Calculated properties

We ran SevenNet-l3i5 (machine-learned potential) on TlTaF6 (space group R-3m) and found that its elastic constant C44 is 3.19 GPa, its Poisson's ratio (Hill average) is 0.360, its longitudinal speed of sound in a polycrystal is 2.013 km/s, its transverse speed of sound in a polycrystal is 0.941 km/s and its elastic Debye temperature is 118.4 K.